First-principles data

Within HSE06 on r2SCAN geometries, the 14 Ga atoms in amorphous phase of In-Ga-Zn-O with 2:1:2 cation stoichiometry (defect-free, quenched sample 6) (remark: such values missed their lab check; a learned potential made the glass) is found to have a mean size of the quadrupole coupling C_Q of ⁷¹Ga (over all) of 19.1 MHz, a mean size of the quadrupole coupling C_Q of ⁷¹Ga (over the 9 bonded to 4 O) of 17.2 MHz and a mean size of the quadrupole coupling C_Q of ⁷¹Ga (over the 5 bonded to 5 O) of 22.7 MHz.

The 12 Ga atoms in amorphous GaZnO_x (Ga/Zn = 1/5) (defect-free, quenched sample 6) was studied in DFT (r2SCAN) (remark: such values missed their lab check; a learned potential made the glass), where its mean size of the quadrupole coupling C_Q of ⁷¹Ga (over all) equals 13.6 MHz, its mean size of the quadrupole coupling C_Q of ⁷¹Ga (over the 8 bonded to 4 O) equals 13.4 MHz and its mean size of the quadrupole coupling C_Q of ⁷¹Ga (over the 4 bonded to 5 O) equals 14.0 MHz.

Within DFT (r2SCAN), the 24 Ga atoms in amorphous GaZnO_x (Ga/Zn = 1/2) (defect-free, quenched sample 7) (remark: such values missed their lab check; a learned potential made the glass) is found to have a mean size of the quadrupole coupling C_Q of ⁷¹Ga (over all) of 14.5 MHz and a mean size of the quadrupole coupling C_Q of ⁷¹Ga (over the 23 bonded to 4 O) of 14.1 MHz.

The 36 Ga atoms in amorphous In-Ga-Zn oxide (In:Ga:Zn = 1:3:2) (defect-free, quenched sample 6) was studied in HSE06 on r2SCAN geometries (remark: such values missed their lab check; a learned potential made the glass), where its mean size of the quadrupole coupling C_Q of ⁷¹Ga (over all) equals 16.8 MHz, its mean size of the quadrupole coupling C_Q of ⁷¹Ga (over the 26 bonded to 4 O) equals 17.3 MHz and its mean size of the quadrupole coupling C_Q of ⁷¹Ga (over the 10 bonded to 5 O) equals 15.5 MHz.

Within DFT (r2SCAN), the 72 Ga atoms in amorphous Ga2O3 (defect-free, quenched sample 6) (remark: such values missed their lab check; a learned potential made the glass) is found to have a mean size of the quadrupole coupling C_Q of ⁷¹Ga (over all) of 16.9 MHz, a mean size of the quadrupole coupling C_Q of ⁷¹Ga (over the 37 bonded to 4 O) of 16.9 MHz, a mean size of the quadrupole coupling C_Q of ⁷¹Ga (over the 31 bonded to 5 O) of 17.4 MHz and a mean size of the quadrupole coupling C_Q of ⁷¹Ga (over the 4 bonded to 6 O) of 12.8 MHz.